DFT results

crystal; space group; theory; result
NiAg2Cl4; Cmmm; r2SCAN+U; "average QTAIM atomic volume of Ag 19.9 Å^3; average QTAIM atomic volume of Ni 10.4 Å^3; average QTAIM atomic volume of Cl 25.4 Å^3"
YMgAgAl; F-43m; r2SCAN meta-GGA; "average QTAIM atomic volume of Y 16.6 Å^3; average QTAIM atomic volume of Mg 6.8 Å^3; average QTAIM atomic volume of Ag 29.5 Å^3; average QTAIM atomic volume of Al 31.0 Å^3"
AuAgPd2Sc4; R-3m; r2SCAN meta-GGA; "average QTAIM atomic volume of Sc 11.2 Å^3; average QTAIM atomic volume of Pd 26.1 Å^3; average QTAIM atomic volume of Ag 24.7 Å^3; average QTAIM atomic volume of Au 28.3 Å^3"
RuCoCr; P21/m; r2SCAN meta-GGA; "average QTAIM atomic volume of Cr 10.1 Å^3; average QTAIM atomic volume of Co 11.5 Å^3; average QTAIM atomic volume of Ru 15.7 Å^3"
MgCdTe2; P3m1; r2SCAN+rVV10; "average QTAIM atomic volume of Mg 7.4 Å^3; average QTAIM atomic volume of Cd 24.2 Å^3; average QTAIM atomic volume of Te 45.9 Å^3"
Au3SrBa5; P2/m; r2SCAN meta-GGA; "average QTAIM atomic volume of Ba 44.0 Å^3; average QTAIM atomic volume of Sr 38.2 Å^3; average QTAIM atomic volume of Au 57.9 Å^3"
MoSc6As2; P-62m; r2SCAN meta-GGA; "average QTAIM atomic volume of Sc 13.1 Å^3; average QTAIM atomic volume of Mo 42.3 Å^3; average QTAIM atomic volume of As 32.5 Å^3"
RaTiAs2O8; C2/m; r2SCAN meta-GGA; "average QTAIM atomic volume of Ra 29.2 Å^3; average QTAIM atomic volume of Ti 6.8 Å^3; average QTAIM atomic volume of As 7.9 Å^3; average QTAIM atomic volume of O 16.1 Å^3"
Pt5SrGe3; Cmcm; r2SCAN meta-GGA; "average QTAIM atomic volume of Sr 19.3 Å^3; average QTAIM atomic volume of Pt 20.8 Å^3; average QTAIM atomic volume of Ge 14.4 Å^3"
ScTeSe4; C2/m; r2SCAN+rVV10; "average QTAIM atomic volume of Sc 10.6 Å^3; average QTAIM atomic volume of Te 21.1 Å^3; average QTAIM atomic volume of Se 30.8 Å^3"
TaLaS4; I41/amd; r2SCAN+rVV10; "average QTAIM atomic volume of La 20.7 Å^3; average QTAIM atomic volume of Ta 14.7 Å^3; average QTAIM atomic volume of S 33.2 Å^3"
NiRaF4; Cmc21; r2SCAN+U; "average QTAIM atomic volume of Ra 26.3 Å^3; average QTAIM atomic volume of Ni 8.8 Å^3; average QTAIM atomic volume of F 13.7 Å^3"